How well do first-principles methods describe Sr9Cd4Bi9 (Pbam)?

Density. Calculations give 6.694 g/cm³ with r2SCAN. In the lab it is 6.8 g/cm³ (Ca9Mn4Bi9 type, X-ray diffraction).